Q: What does r2SCAN give for hexagonal Ti$_{2}$Ta$_{2}$AlC$_{3}$ (space group P6$_{3}$/mmc, hexagonal) (partner: Ag(111), face: (0 0 1))?
A: The work of adhesion to Ag(111) by r2SCAN is 3.12 J/m².